amorphous HfO2 with 6.7 OH nm⁻² after the reaction O-H* + WF6 → O-WF5* + HF, H2 adsorbed, 10 Pa gas pressure, 1.19 nm² cell by transition-state theory on optB88-vdW//r2SCAN+rVV10 (remark: not checked against measurements; one patch of a glass that a learned potential made; the precursor's own reaction is doubtful) → log10 of the fractional coverage of physisorbed or chemisorbed intact molecules in equilibrium with the gas at 250 °C, not counting reactions -7.9